First-principles data

| formula | space group | case | method | remark | result |
|---|---|---|---|---|---|
| gas-phase addition Nb((CH₃)₃CN)(N(CH₃)₂)3 + SiH₂Cl₂ → Nb(SiH₂ClNC(CH₃)₃)(N(CH₃)₂)3Cl | - | - | transition-state theory with Eckart tunneling on r²SCAN-D4//ωB97X-D3(BJ) | not checked against measurements; a far lower saddle may exist; overstated, as the saddle lies below the reactants; may be far slower at low pressure | log₁₀ of the second-order rate constant (cm³ molecule⁻¹ s⁻¹) in the infinite-pressure limit at 100 °C -15.7; log₁₀ of the second-order rate constant (cm³ molecule⁻¹ s⁻¹) in the infinite-pressure limit at 200 °C -15.8; log₁₀ of the second-order rate constant (cm³ molecule⁻¹ s⁻¹) in the infinite-pressure limit at 300 °C -15.8; log₁₀ of the second-order rate constant (cm³ molecule⁻¹ s⁻¹) in the infinite-pressure limit at 400 °C -15.8 |
| AlN | P6₃mc | ordered alloy with boron at a site fraction x = 1/8 on the aluminum sublattice, wurtzite, charge-neutral Al₇BN₈ supercell, space group P3m1, uniaxial tension along [0001], other stress components relaxed | r2SCAN | not checked against measurements; the structure may change to another form before the highest stress; earlier instabilities weren't tested | engineering strain at the peak of the tensile stress–strain curve 19.1 %; solute-induced relative change in the host's ideal strength in tension -20.3 % |
| an SnS-type monolayer of PbSnS2 (Sn and S above, Pb and S below) | - | relaxed from a polar start | PBEsol | not checked against measurements | effective charge per metal atom averaged over the polar displacement 4.8 e |
| clean TiO₂ anatase (101) | - | ordered monolayer of the thiol C6H5F9S (R-SH → RS* + H*, R = 1H,1H,2H,2H-perfluorohexyl, H* on a surface anion), Γ = 2.58 molecules nm⁻², 1/cell | optB88-vdW on rev-vdW-DF2 geometries | this kind of calculation missed its lab check; such changes were mostly too negative; protons moved, so the layer isn't quite the equation's product | coating-induced vacuum level shift without band bending -0.60 eV |
| amorphous ternary oxide containing gallium and zinc in a mole ratio of 1 to 5 | - | Zn atom (bonded to 4 O; 3.90 Å from the defect) at interstitial H (charge -1; as H on metal; nearest metals Zn at 1.6 Å, Zn at 1.7 Å, Zn at 2.4 Å, Zn at 2.4 Å and Zn at 3.0 Å) | r2SCAN | not checked against measurements; a learned potential made the glass; usually not the lowest form at this charge; without the cell's charged background, about 0.2 eV higher per unit of positive charge; with the core hole its sign may differ | initial-state Zn 1s binding energy relative to the average for zinc in the defect-free film -0.26 eV; Zn 1s binding energy shift without final-state effects, relative to the same atom in the absence of the defect -0.13 eV |
| non-crystalline In–Ga–Zn oxide with [In]:[Ga]:[Zn] = 5:1:6 | - | O atom (of a hydroxyl; neighbours Zn at 2.01 Å (which has 4 O), In at 2.21 Å (6 O), In at 2.22 Å (6 O); H at 0.984 Å; 0.98 Å from the defect) at interstitial H (charge +1; as a hydroxyl; nearest metals Zn at 2.4 Å, Ga at 2.5 Å, In at 2.7 Å, In at 2.7 Å and In at 3.0 Å) | LAK with a full core hole on r²SCAN geometries | such values missed their lab check; a learned potential made the glass; includes a lasting rearrangement of the glass | ΔE_onset (O K-edge XAS, relative to the same atom without the defect) 1.69 eV; O K-edge absorption centroid shift relative to the same atom without the defect 1.04 eV |
| gas-phase ion-pair formation e⁻ + Hf(OMe)4(PMe3) → Hf(OMe)4⁻ + PMe3⁺ + e⁻ | - | - | B2GP-PLYP-D3(BJ)//ωB97X-D3(BJ) | not checked against measurements | thermochemical onset at 0 K 9.10 eV |
| amorphous ternary oxide containing indium and zinc in a mole ratio of 2 to 1 | - | In atom (bonded to 6 O; 3.71 Å from the defect) at interstitial H (charge -1; as a hydroxyl; nearest metals In at 2.2 Å, In at 2.5 Å, Zn at 2.5 Å, In at 2.9 Å and Zn at 3.2 Å) | LAK on r²SCAN geometries | such values missed their lab check, which had only other elements; a learned potential made the glass; it may ionize in a larger cell; metals trap two of the electrons, and in HSE06 such forms are almost never as stable as charge +1 | ¹¹⁵In nuclear quadrupole coupling constant (C_Q) 67 MHz |
| bare InP(110) | - | reaction Ti(NMe2)4 → Ti(NMe2)3* + NMe2* (dissociative adsorption), 1.47 nm² cell | rev-vdW-DF2//r²SCAN+rVV10 | r2SCAN+rVV10 missed its lab check on barriers; a higher saddle may lie on the way; the saddle covers only a later part of the step; the saddle may be that of another motion | activation energy from the adsorbed state 0.48 eV; ETS relative to separated reactants -0.72 eV; overall reaction barrier, maximum energy rise from any state to a subsequent state 0.48 eV |
| diamond cubic Si | Fd-3m | Ga on Si's site next to Ga on Si's site, net spin 0 μB at charge 0 and 1 μB at charge -1 | HSE06 | such values missed their lab check | luminescence band width at 0 K for capture of an electron by the defect with charge 0 0.18 eV; full width at half maximum of the emission band at 0 K for hole capture at charge -1 0.13 eV |
| short-circuited capacitor of tetragonal P4mm BaTiO₃ (001) between a SrO-terminated SrRuO₃(001) bottom electrode and a SrO-terminated SrMoO₃(001) top electrode | - | 17 cation planes thick, ending in TiO2, cubic perovskite SrRuO3 and cubic perovskite SrMoO3 strained to fit the film, abrupt single-domain model, polarized away from the top interface, reached by spontaneous reversal from the opposite polarity | TASK on r²SCAN+rVV10 geometries | the same calculation in HSE06 missed its lab check; sensitive to the k-mesh; sensitive to spin; a band edge is near the Fermi level in r2SCAN+rVV10, so carriers may spill into the film | electron barrier height for polarization directed away from the interface 0.51 eV; n-type Schottky barrier with polarisation pointing towards the interface 0.29 eV; hole injection barrier at the electrode from which the polarization points away 2.11 eV; EF − EV at the interface that the polarisation points towards 2.33 eV |
| clean Si-Co-Si trilayer-terminated CoSi₂(111) | - | Cl atom (bonded to Si and Co of the surface) of reacted MoOCl4 (split into Cl2MoO (on Co and Si), Cl (on Si) and Cl (on Co and Si)), adsorbate coverage of 0.91 per nm² | r²SCAN ΔSCF on r²SCAN+rVV10 geometries | its lab check passed, but had no case like this; other products may be lower | Cl 2p3/2 binding energy (referenced to the Fermi level, calibrated to one measured line) 198.85 eV |
| reaction 7/4 TiI4(g) + 4 Si2Cl6(g) → TiSi(s) + 3/4 TiCl4(g) + 7 SiCl3I(g) | - | - | ωB97M-V with measured sublimation enthalpies and rev-vdW-DF2's formation energy of the solid | this method missed its lab check | ΔH_rxn(298 K) -1.35 eV |
| aqueous cleavage of the Si-O bond of Si(OH)2-O in the ring Si(OH)2O(SiH2O) (a cluster model of strained SiO2) by two HF | - | associative route in 1 M pre-associated etchant with 3 extra explicit solvent waters | ωB97M-V/SMD//B3LYP-D4 | this method missed its lab check; the change with temperature is unreliable | Gibbs free energy barrier at 80 °C (largest rise from the reactants or any preceding minimum) 42.9 kJ mol⁻¹; log10 of the per-bond transition state theory rate in s⁻¹ at 80 °C with 1 M preformed etchant complex 6.5 |
| fluorine-terminated m-HfO₂(001) with a bridging F density of 7.6 nm⁻² | - | C atom (in C5HF6O2; bonded to 3 F and C; C-F 1.33 to 1.34 Å, C-C 1.54 Å) of reacted hexafluoroacetylacetone (enol) (split into C5HF6O2 (on Hf) and H (on O)), adsorbate coverage of 0.95 per nm² | HSE06 ΔSCF on r²SCAN+rVV10 geometries | not checked against measurements; one of several forms of this termination; the surface is metastable, as it has a lower form; other products may be lower | C 1s CLS (reference: C in gas-phase Hhfac, bonded to 3 F and C, heavy-neighbour distances 1.32, 1.34, 1.35, 1.54 Å) -0.73 eV |
| amorphous Ga-Zn oxide (Ga:Zn = 1:1) | - | Ga atom (neighbours O at 1.82, 1.87 and 1.92 Å; H at 1.54 Å; nearest metal Zn at 2.96 Å; 1.54 Å from the defect) at an O vacancy holding one H (charge -1; as H on metal; the missing O was bonded to 2 Ga and 1 Zn; nearest metals Zn at 1.7 Å, Ga at 1.7 Å, Ga at 2.1 Å, Zn at 3.4 Å and Ga at 3.5 Å) | HSE06 ΔSCF on r²SCAN geometries | not checked against measurements; a learned potential made the glass; metals trap two of the electrons; without the cell's charged background, about 0.2 eV higher per unit of positive charge | Ga 2p chemical shift in binding energy, referenced to the average of all Ga sites in the defect-free film -0.45 eV |
| aqueous half-reaction [WO₂F₂(OH)₂]²⁻ + e⁻ → [WO₂F₂(OH)₂]³⁻ | - | - | r²SCAN-D4/SMD//B3LYP-D4 with no outer waters and a literature proton hydration energy | the same calculation in ωB97M-V/SMD missed its lab check; the method's mean absolute error on like measurements is 0.26 V | standard potential E° vs. SHE -2.55 V |
| Zr–O bond cleavage in Zr(OH)₃-OZr(OH)₃ (a cluster model of ZrO₂) by HF₂⁻ in aqueous solution | - | 4 added explicit waters, c(etchant) = 1 mol/L, via initial addition of the new group to the metal | ωB97M-V/SMD//B3LYP-D4 | this method missed its lab check; includes the metal's uptake of water; the metal may hold too few waters; forms with a further bridge, which can be much lower, were left out | free energy of the product complex with respect to the isolated reactants at 25 °C -140.2 kJ mol⁻¹ |
| MoP | P6̄m2 | Ir diffusion by exchange with a vacancy, P-substitutional, in a pair with V_P, rich limits at Δμi = 0 or zero vacancy formation energy, whichever is reached first, without other compounds | RPBE on r²SCAN geometries | the same calculation in r2SCAN missed its lab check; an upper bound; diffusion in real samples may be far faster | activation energy of diffusion with equilibrium vacancies, Mo-rich 2.85 eV; activation energy of diffusion with equilibrium vacancies, P-rich 4.11 eV |
| abstraction GeCl₂(g) + SiCl₃(g) → GeCl(g) + SiCl₄(g) | - | - | CCSD(T)//ωB97X-D3(BJ) | the same calculation in ωB97M-V missed its lab check on activation energies; its basis overbinds saddles with such heavy atoms, so the barrier is probably too low | enthalpy of the doublet transition state relative to the separated reactants at 298 K -25.4 kJ mol⁻¹ |
| monoclinic ZrO₂ | - | Y substitutional on Zr, charge +1, spin 1, about C1 symmetry, nucleus: Y with 7 O at 2.17 to 2.37 Å, part of the defect, 2.37 Å from the atom with the most spin | HSE06 | a lower, rearranged state exists; the isotropic part lacks core polarization | smallest-magnitude principal value of the ⁸⁹Y hyperfine tensor 2.14 MHz; ⁸⁹Y hyperfine A-tensor eigenvalue of second-largest magnitude 2.65 MHz; largest-magnitude principal component of A(⁸⁹Y) 2.90 MHz |
| HfZrO₄ | Pc | H interstitial neighboring a W substitutional on Hf, polar orthorhombic phase, Hf and Zr in alternate (001) planes, charge -1, C1 symmetry, local vibrational mode: the highest of 3, mainly a stretch of W-H | r2SCAN | - | harmonic wavenumber 1910 cm⁻¹; ω_harm (defect H → D) 1357 cm⁻¹ |
| AuAl₂ | Fm3̄m | B interstitial, B on the Au site with the host atom pushed off it, p(B₂H₆) = p(H₂) = 1 bar, assuming no compound formation | RPBE on rescaled r²SCAN geometries | not checked against measurements; the lowest interstitial has a host atom off its site, which may take a high barrier to reach | log10 of the equilibrium concentration of dissolved B in atoms per host atom at 100 °C -30.4; log10 of the equilibrium concentration of dissolved B in atoms per host atom at 400 °C -14.1; log10 of the equilibrium concentration of dissolved B in atoms per host atom at 800 °C -6.4 |
| amorphous ternary oxide containing indium and zinc in a mole ratio of 5 to 1 | - | O atom (bonded to 2 In and 2 Zn; 3.99 Å from the defect) at an O vacancy (charge +2; the missing O was bonded to 3 In and 1 Zn; nearest metals Zn at 2.1 Å, In at 2.4 Å, In at 2.5 Å, In at 2.6 Å and In at 3.1 Å) | HSE06 on r²SCAN geometries | such values missed their lab check; a learned potential made the glass | C_Q (e²qQ/h) of ¹⁷O 1.47 MHz |